Calculated properties

DFT (PBEsol) predicts that ScIr2In [Fm-3m] has a volume of 16.2 A^3/atom.